formula & symmetry & case & functional & remark & result \\
\hline
BaPd2P2 & #123 & - & DFT (r2SCAN) & - & mean density of states in a window of roughly ±0.2 eV centred on E_F 0.245 states/eV per atom; ħω_p (directional average) 4.468 eV; free-carrier plasma energy in the ab plane 4.879 eV; c-axis unscreened plasma energy 3.504 eV; directionally averaged resistivity–mean free path product 22.16 10⁻¹⁶ Ω m²; ab-plane ρ × λ 18.44 10⁻¹⁶ Ω m² \\
dicalcium cuprate (Ca2CuO3) & #71 & +1.5% strain along [001], no Poisson relaxation & hybrid DFT (HSE06) & - & mean density of states in a window of roughly ±0.2 eV centred on E_F 0.089 states/eV per atom; ΔE vs. the undeformed cell 2.211 meV per atom; uniaxial tensile stress (negative in compression) 3.685 GPa \\
TaNbAsP & Pmm2 & -1% biaxial strain in the (001) plane & DFT-PBEsol & - & mean density of states in a window of roughly ±0.2 eV centred on E_F 0.107 states/eV per atom; ΔE vs. the undeformed cell 3.984 meV per atom; mean biaxial stress (tension positive) -3.808 GPa \\
FeNiAl2 & P4/mmm & - & mBEEF & - & mean density of states in a window of roughly ±0.2 eV centred on E_F 0.363 states/eV per atom; average Fermi velocity 4.389 10⁵ m/s \\
BaAs3 & #12 & - & DFT-PBEsol & - & mean density of states in a window of roughly ±0.2 eV centred on E_F 0.122 states/eV per atom \\
SrPdZn3 & #107 & - & AM05 & - & mean density of states in a window of roughly ±0.2 eV centred on E_F 0.445 states/eV per atom \\
Hf2S & P-3m1 & - & DFT (LDA) & - & mean density of states in a window of roughly ±0.2 eV centred on E_F 0.283 states/eV per atom; average Fermi velocity 4.672 10⁵ m/s \\
B2 ScZn & Pm-3m & - & LDA+SOC & - & mean density of states in a window of roughly ±0.2 eV centred on E_F 1.013 states/eV per atom \\
SrPb2SnO & #123 & keeping the Ba2SrSnO lattice & DFT (LDA) & doubtful & mean density of states in a window of roughly ±0.2 eV centred on E_F 0.265 states/eV per atom \\
SrAgO2 & #123 & - & PBEsol+D3(BJ) & - & mean density of states in a window of roughly ±0.2 eV centred on E_F 0.153 states/eV per atom; average Fermi velocity 8.286 10⁵ m/s \\
CaSr3Zn2 & P4mm & - & BEEF-vdW & - & mean density of states in a window of roughly ±0.2 eV centred on E_F 0.885 states/eV per atom \\
MoAl & #8 & keeping the VAl lattice & hybrid DFT (HSE06) & - & mean density of states in a window of roughly ±0.2 eV centred on E_F 0.468 states/eV per atom \\
W2Ru3Al & P4/mmm & - & DFT (r2SCAN) & - & mean density of states in a window of roughly ±0.2 eV centred on E_F 0.766 states/eV per atom; ħω_p (directional average) 6.330 eV; free-carrier plasma energy in the ab plane 7.095 eV; c-axis unscreened plasma energy 4.418 eV; directionally averaged resistivity–mean free path product 7.126 10⁻¹⁶ Ω m²; ab-plane ρ × λ 5.746 10⁻¹⁶ Ω m² \\
Hf3NbC4 & #47 & - & DFT (LDA) & - & mean density of states in a window of roughly ±0.2 eV centred on E_F 0.218 states/eV per atom \\
Au5GeSb & #123 & - & DFT (r2SCAN) & - & mean density of states in a window of roughly ±0.2 eV centred on E_F 0.246 states/eV per atom \\
Ru2CuAl & Pmmm & - & DFT-PBEsol & - & mean density of states in a window of roughly ±0.2 eV centred on E_F 1.345 states/eV per atom; average Fermi velocity 3.287 10⁵ m/s; Voigt–Reuss–Hill shear modulus 97.49 GPa; E_VRH 256.3 GPa; ν (Hill average) 0.314; speed of sound (longitudinal, polycrystalline) 6.171 km s⁻¹ \\
discandium carbide (Sc2C) & #58 & - & DFT (LDA) & - & mean density of states in a window of roughly ±0.2 eV centred on E_F 1.095 states/eV per atom; energy relative to the R-3m phase 71.24 meV per atom \\
SrAuGa3 & I4mm & - & SCAN & - & mean density of states in a window of roughly ±0.2 eV centred on E_F 0.331 states/eV per atom \\
HfCuSi2 & P4/nmm & - & BLYP & - & mean density of states in a window of roughly ±0.2 eV centred on E_F 0.407 states/eV per atom \\
A15 V3Ga & Pm-3n & +5.4% shear strain between [110] and [001] & OFR2 & - & mean density of states in a window of roughly ±0.2 eV centred on E_F 1.595 states/eV per atom; ΔE vs. the undeformed cell 1.469 meV per atom; shear stress σ_s 1.257 GPa \\
Ni2CuTi & #139 & - & SCAN & - & mean density of states in a window of roughly ±0.2 eV centred on E_F 0.421 states/eV per atom; average Fermi velocity 4.174 10⁵ m/s \\
NbCoGa2 & #123 & -3% strain applied along the [100] axis & DFT (r2SCAN) & - & mean density of states in a window of roughly ±0.2 eV centred on E_F 0.408 states/eV per atom; average Fermi velocity 4.805 10⁵ m/s; spin polarisation near the Fermi level -0.01 %; maximum atom-resolved spin moment 0.790 μB; ΔE vs. the undeformed cell 8.224 meV per atom; uniaxial tensile stress (negative in compression) -6.404 GPa \\
WNi2 & Immm & +2% biaxial strain in the (001) plane, other dimensions held & r2SCAN+rVV10 & - & mean density of states in a window of roughly ±0.2 eV centred on E_F 0.581 states/eV per atom; average Fermi velocity 4.346 10⁵ m/s; ΔE vs. the undeformed cell 18.81 meV per atom; mean biaxial stress (tension positive) 11.94 GPa \\
CoSi & Pnma & +1% uniaxial strain along [010] & OFR2 & - & mean density of states in a window of roughly ±0.2 eV centred on E_F 0.549 states/eV per atom; ΔE vs. the undeformed cell 0.468 meV per atom; uniaxial tensile stress (negative in compression) 1.405 GPa \\